We ran r²SCAN on PrCuGe$_2$ [Cmcm] and found that its ΔH$_f$ is -0.6 eV atom⁻¹.
When K$_2$Cu$_2$HfS$_4$ [C2/m] is calculated with r²SCAN, the ΔH$_f$ is -1.3 eV atom⁻¹.
When Ce3Th2O9 [Cm] is calculated with r2SCAN+U, the ΔH$_f$ is -4.0 eV atom⁻¹.
When Ca2Te3O8 [C2/c] is calculated with r²SCAN, the ΔH$_f$ is -1.9 eV atom⁻¹.